| formula | space group | case | theory | remark | directional harmonic mean hole mass ⟨1/m_h*⟩⁻¹ [m₀] |
|---|---|---|---|---|---|
| SnHf₃O₈ | #156 | +1.5% biaxial strain in the (0001) plane | SCAN | doubtful | 1.786 |
| ZnMgFeH₆ | #216 | - | mBJ | doubtful | 8.359 |
| CaTi4P6O24 | R-3 | +0.75% uniaxial strain along [0001] | PBEsol | doubtful | 6.155 |
| Li₁₆Nb₂N₈O | #148 | +1.6% biaxial strain in the (0001) plane | PBE | doubtful | 2.708 |